| compound | space group | functional | bulk modulus [GPa] |
|---|---|---|---|
| RbVN2 | Fd-3m | DFT-PBEsol | 111 |